Calculated properties

Crystal & Space group & System & Theory & Result \\
\hline
GeSiCSn & R3m, No. 160 & +2% uniaxial deformation along [0001], cell otherwise fixed & MACE-MPA-0 (machine-learned potential) & E$_{strained}$ − E$_{unstrained}$ 3.553 meV/atom; stress along the uniaxial loading direction (positive for tension) 2.843 GPa \\
cubic SrF$_2$ & Fm$\bar{3}$m, No. 225 & under biaxial strain of -0.5% in the (110) plane & WC & E$_{strained}$ − E$_{unstrained}$ 0.348 meV/atom; average in-plane stress (σ$_{xx}$ + σ$_{yy}$)/2 (tensile > 0) -0.713 GPa \\
Al$_3$SbAs$_2$ & P3m1, No. 156 & (0001) in-plane biaxial strain of -4.5%, no out-of-plane cell relaxation & PBE & E$_{strained}$ − E$_{unstrained}$ 53.37 meV/atom; average in-plane stress (σ$_{xx}$ + σ$_{yy}$)/2 (tensile > 0) -8.086 GPa \\
cadmium telluride (CdTe) & - & under biaxial strain of -1% in the (111) plane & CHGNet 0.3.0+D3(BJ) (machine-learned potential) & E$_{strained}$ − E$_{unstrained}$ 0.162 meV/atom; average in-plane stress (σ$_{xx}$ + σ$_{yy}$)/2 (tensile > 0) -0.052 GPa \\